DFT results

* CuBi2SbO6 (space group P2_1/c): DFT-HSE06 computed min. direct gap 2.98 eV, computed SOC-corrected band gap 2.47 eV, computed minimum direct band gap with spin-orbit coupling 2.57 eV
* Sn4PdIr (space group P4/mmm): DFT-r2SCAN computed band gap 0.0 eV
* Sc2Co3Al (space group R-3m): DFT-r2SCAN average volume per atom 15 Å^3/atom
* BiCu5Y12 (space group Immm): DFT-r2SCAN mean Bader charge on yttrium atoms 1.07 e, mean Bader charge on copper atoms -2.14 e, mean Bader charge on bismuth atoms -2.09 e
* Ruddlesden-Popper FeSr2O4: r2SCAN+U imaginary part of the interband dielectric function at 3 eV 5.3, imaginary part of the interband dielectric function at 5 eV 0.75
* Au4MnHf (space group C2/m): DFT-r2SCAN elastic stiffness C44 82.2 GPa, elastic stiffness C55 45.7 GPa, elastic stiffness C66 69.9 GPa, elastic stiffness C15 4.7 GPa, elastic stiffness C25 -6.5 GPa, elastic stiffness C35 24.3 GPa
* AgIrZr4 (space group P4/mmm): DFT-r2SCAN (remark: metallic, and in good metals electrons carry most of the heat) Pugh's ductility index (B/G) 2.72, compressional wave velocity 4.58 km s⁻¹, transverse elastic wave velocity vt 2.28 km s⁻¹, average acoustic velocity 2.56 km s⁻¹, TD 278 K, amorphous limit of the lattice thermal conductivity 0.68 W/mK
* HfNbSi2As2 (space group P4mm): DFT-r2SCAN CIE L* 75, redness (a*) 0.00, CIELAB b* -5, C* 5
* BiLa4Sb2Se (space group P2/m): r2SCAN+rVV10 mean energy of the filled bismuth 6p states measured from the Fermi level -2.22 eV, per-atom electron population of the occupied Sb(5s) states 1.5, mean energy of the filled antimony 5s states measured from the Fermi level -9.12 eV, per-atom electron population of the occupied Sb(5p) states 3.7, mean energy of the filled antimony 5p states measured from the Fermi level -2.31 eV, per-atom electron population of the occupied Se(4p) states 4.6
* Zr3Ti (space group Cmcm): DFT-r2SCAN worst-axis resistivity scaling figure of merit ρ0 × λ 25.8 ×10⁻¹⁶ Ω m²
* InFeHf2 (space group P4/mmm): DFT-r2SCAN elastic stiffness C11 192 GPa, elastic stiffness C12 66.0 GPa, elastic stiffness C13 103 GPa, elastic stiffness C33 154 GPa, elastic stiffness C44 51.1 GPa, elastic stiffness C66 62.3 GPa
* LiCm2IrO6 (space group P2_1/c): DFT-HSE06 computed min. direct gap 1.09 eV